- RhYLa2O6 (P21/c, monoclinic): r2SCAN electron polaron effective mass 2.1 m_0
- Sn2TiO4 (P42/mbc, tetragonal): r2SCAN electron polaron effective mass 3.6 m_0, hole polaron effective mass 1.9 m_0
- Nb2Bi4O11 (P-1, triclinic): r2SCAN electron polaron effective mass 6.1 m_0
- CuLaO3 (Pbcm, orthorhombic): r2SCAN electron polaron effective mass 5.4 m_0
- LiC5H3O2N4·2H2O (P1, triclinic): r2SCAN+rVV10 and r2SCAN electron polaron effective mass 6.1 m_0
- CaPO3 (P21/c, monoclinic): r2SCAN electron polaron effective mass 2.8 m_0
- RuBaO5 (R-3c, rhombohedral): r2SCAN electron polaron effective mass 14 m_0
- Ca4Nb2O9 (P21/c): r2SCAN electron polaron effective mass 3.8 m_0
- tetragonal bismuthyl iodide: r2SCAN+rVV10 and r2SCAN electron polaron effective mass 0.54 m_0, hole polaron effective mass 1.6 m_0
- Y4N2Te2S (C2/m, monoclinic): r2SCAN electron polaron effective mass 0.96 m_0
- molybdic oxide (Pna21, orthorhombic): r2SCAN electron polaron effective mass 1.2 m_0
- Ba3B2N4 (P212121): r2SCAN electron polaron effective mass 3.6 m_0
- NaNbO2 (P63/mmc): r2SCAN electron polaron effective mass 1.8 m_0
- Y(CN2)F (P21/m): r2SCAN electron polaron effective mass 2.7 m_0, hole polaron effective mass 2.8 m_0
- scandium dioxide (C2/m, monoclinic): r2SCAN electron polaron effective mass 4.0 m_0
- NaTiO5As (P21/c, monoclinic): r2SCAN electron polaron effective mass 3.9 m_0
- BeLa2BaO5 (P21/c, monoclinic): r2SCAN electron polaron effective mass 11 m_0, hole polaron effective mass 7.3 m_0
- dirhodium trisulfide (Pbcn, orthorhombic): r2SCAN electron polaron effective mass 1.2 m_0
- CuMo2SbO8 (C2/c): r2SCAN electron polaron effective mass 3.4 m_0
- C18H16N14O2Zn (P-1, triclinic): r2SCAN+rVV10 and r2SCAN electron polaron effective mass 7.8 m_0
- CaSb2O4 (C2/m, monoclinic): r2SCAN+rVV10 and r2SCAN electron polaron effective mass 1.9 m_0, hole polaron effective mass 3.2 m_0
- CsSbS2 (P21/c, monoclinic): r2SCAN+rVV10 and r2SCAN electron polaron effective mass 1.7 m_0
- Al3CoO6 (R3, rhombohedral): r2SCAN+U electron polaron effective mass 15 m_0
- MgY2F8 (C2/m, monoclinic): r2SCAN electron polaron effective mass 1.9 m_0
- Zr3O3N2 (Cmc21, orthorhombic): r2SCAN electron polaron effective mass 2.9 m_0, hole polaron effective mass 5.4 m_0
- Al2Te5 (I4/m, tetragonal): r2SCAN+rVV10 and r2SCAN electron polaron effective mass 0.80 m_0
- tristrontium tungstate (R-3, rhombohedral): r2SCAN electron polaron effective mass 3.7 m_0
- BZT (barium zinc tantalum oxide): r2SCAN electron polaron effective mass 1.9 m_0
- WMgCa2N4 (Pmn21, orthorhombic): r2SCAN electron polaron effective mass 2.3 m_0
- AlBaGeH (P3m1, trigonal): r2SCAN electron polaron effective mass 0.39 m_0
- Ba3CdTa2O9 (P-3m1): r2SCAN electron polaron effective mass 2.9 m_0
- YPS (Pnma, orthorhombic): r2SCAN electron polaron effective mass 0.37 m_0